When P4SO6 (#14) (at 1 GPa) is calculated with HSE06+D3(BJ), the mean atomic volume is 14.7 Å³ per atom.
When HfNa2Cl4Br2 (#12) is calculated with HSE06 hybrid DFT, the mean atomic volume is 32.0 Å³ per atom.
When CSe2 (#136) (started as P42/mnm) is calculated with rVV10, the mean atomic volume is 29.4 Å³ per atom.
We ran DFT (PBEsol) on CuNi2Pd4Co (#99) and found that its mean atomic volume is 12.7 Å³ per atom.